DFT results

Task: estimate the r²SCAN+rVV10 result for CuAsSe₂ (Cm).
Answer: Im ε_inter at ħω = 3 eV 11 and Im ε_inter at ħω = 5 eV 7.3

Q: What does r²SCAN give for NaBaAsS₃ (P2₁/c)?
A: The non-SOC r2SCAN band gap is 2.14 eV.

Task: estimate the r²SCAN+rVV10 result for GaHf₂Te₄ (C2/m).
Answer: Hf–Te nearest-neighbor distance 2.87 Å and Ga–Te nearest-neighbor distance 3.14 Å

Task: estimate the r²SCAN result for Al₃BC₃ (P6₃/mmc).
Answer: basal-plane hole effective mass 1.7 mₑ and mh* (∥ c) 0.90 mₑ

Q: What does r²SCAN give for Ti₄WIr₃ (I4/mmm)?
A: The Im ε_inter at ħω = 3 eV is 20 and the Im ε_inter at ħω = 5 eV is 15.

Q: What does r²SCAN+U give for Mn₆O₁₁F (Amm2)?
A: The C11 is 424 GPa, the C12 is 152 GPa, the C13 is 146 GPa, the C22 is 476 GPa, the C23 is 44.2 GPa and the C33 is 424 GPa.

Task: estimate the r²SCAN result for LiNiU₂S₅ (Cmc2₁).
Answer: calculated band gap 0.00 eV

Q: What does r²SCAN give for MgMnRh₄Al₂ (P4/mmm)?
A: The highest spin moment in any atom-centred sphere is 3.82 μ_B.

Task: estimate the r²SCAN result for Ti₂VSe₄ (C2/m).
Answer: electron density-of-states effective mass 5.0 mₑ, effective conduction band density of states (300 K) 2.8e+20 per cm³, energy difference from the first conduction band to the next with the same spin 0.07 eV, hole effective mass mp* 1.5 mₑ, mdh* 3.4 mₑ and valence-band effective DOS at room temperature 1.6e+20 per cm³

Q: What does r²SCAN give for Ba₂CaB₂S₆ (C2/m)?
A: The splitting of the top two valence bands is 0.00 eV.

Q: What does r²SCAN give for La₃ZnIn₂ (P3̄m1)?
A: The Im ε_inter at ħω = 0.5 eV is 35, the Im ε_inter at ħω = 0.75 eV is 31, the Im ε_inter at ħω = 1 eV is 41, the Im ε_inter at ħω = 1.25 eV is 36, the Im ε_inter at ħω = 1.5 eV is 31 and the Im ε_inter at ħω = 2 eV is 23.

Q: What does r²SCAN give for the 121Sb Mössbauer spectrum of Ca2Pt3Sb (R-3m)?
A: The δ(Sb) relative to InSb is 2.20 mm/s, the signed quadrupole coupling constant (QCC) of Sb is -4.62 mm/s, the electric field gradient (EFG) Vzz at antimony nuclei is 10.5 ×10²¹ V/m² and the asymmetry parameter of the electric field gradient at Sb is 0.00.

Task: estimate the r²SCAN result for Pd₇AgTe₂ (I4/mmm).
Answer: density of states at the Fermi level 0.53 per eV per atom

Task: estimate the r²SCAN+rVV10 result for Ba₆P₂NS (P2₁/c).
Answer: net spin moment 0.10 μB/atom

Task: estimate the r²SCAN result for V12Rh3Ga (Pmmm).
Answer: partial DOS of V 3d states at EF per eV and V atom 0.76, partial DOS of Rh 4d states at EF per eV and Rh atom 0.24, partial DOS of Ga 4s states at EF per eV and Ga atom 0.014 and partial DOS of Ga 4p states at EF per eV and Ga atom 0.10

Task: estimate the r²SCAN result for Li₂PuO₄ (Pnma).
Answer: formation energy -2.55 eV per atom

Task: estimate the r²SCAN result for MnFe₂Ni (I4/mmm).
Answer: Fe–Fe nearest-neighbor distance 2.49 Å and Mn–Ni nearest-neighbor distance 2.49 Å

Q: What does r²SCAN give for Ti₄InSbN₂ (P6̄m2)?
A: The formation energy is -1.16 eV per atom.

Task: estimate the r²SCAN shifted to the HSE06 gap result for Ag2UW2O10 (Pnma).
Answer: long-wavelength refractive index 2.24, electronic contribution to the dielectric constant 5.04, refractive index at 589 nm 2.35, static electronic birefringence 0.009, birefringence at 589 nm 0.029 and Abbe value 13

Q: What does r²SCAN give for KSc2InS4 (P-6m2)?
A: The mean K Bader volume is 20.4 Å^3, the mean Sc Bader volume is 10.2 Å^3, the mean In Bader volume is 26.2 Å^3 and the mean S Bader volume is 28.8 Å^3.

Task: estimate the r²SCAN+rVV10 result for C₄H₁₄CoN₂O₆P₂ (C2/c).
Answer: number of 2p electrons per carbon atom in filled states 2.7, occupied C 2p band center relative to the valence band maximum -6.82 eV, number of 3p electrons per phosphorus atom in filled states 1.5, occupied P 3p band center relative to the valence band maximum -7.00 eV, number of 2p electrons per oxygen atom in filled states 5.1 and occupied O 2p band center relative to the valence band maximum -4.40 eV

Q: What does r²SCAN give for Yb₂Pd₂In (P4/mbm)?
A: The partial DOS of Yb 5d states at EF per eV and Yb atom is 0.30, the partial DOS of Yb 4f states at EF per eV and Yb atom is 1.23, the partial DOS of Pd 4d states at EF per eV and Pd atom is 0.16, the partial DOS of In 5s states at EF per eV and In atom is 0.035 and the partial DOS of In 5p states at EF per eV and In atom is 0.41.

Q: What does r²SCAN+U+rVV10 give for RbMgFe₂Cl₈ (C2/m)?
A: The net magnetization is 0.32 T and the spin polarization at the Fermi level is -100 %.

Task: estimate the r²SCAN result for Cu₆ZnIn (P6̄m2).
Answer: Cu–Cu nearest-neighbor distance 2.51 Å, Cu–Zn nearest-neighbor distance 2.63 Å and Cu–In nearest-neighbor distance 2.64 Å

Q: What does r²SCAN give for Hf₃Ru (Immm)?
A: The density of states at the Fermi level is 0.82 per eV per atom.

Task: estimate the r²SCAN result for ScIrSi (P-62m).
Answer: wavelength of the reflectance dip 480 nm and R at the reflectance dip 39 %

Q: What does r²SCAN give for MoNi₄ (I4/m)?
A: The bulk modulus is 249 GPa.

Task: estimate the r²SCAN result for Sc₂VCo₂ (C2/c).
Answer: net magnetization 0.004 T and spin polarization at the Fermi level 23 %

Q: What does r²SCAN give for dititanium oxide (Pnnm)?
A: The partial DOS of Ti 3d states at EF per eV and Ti atom is 0.51 and the partial DOS of O 2p states at EF per eV and O atom is 0.028.

Q: What does r²SCAN give for Y₈C₃O₂ (C2/m)?
A: The average QTAIM charge of Y is 1.52 e, the average QTAIM charge of C is -2.39 e and the average QTAIM charge of O is -1.56 e.

Q: What does r²SCAN give for Ca₂CoAuN (P4/mmm)?
A: The wavelength of the reflectance dip is 410 nm and the R at the reflectance dip is 37 %.

Task: estimate the r²SCAN result for Zr₆C₄Sb (Cmcm).
Answer: V/N 15.8 A^3/atom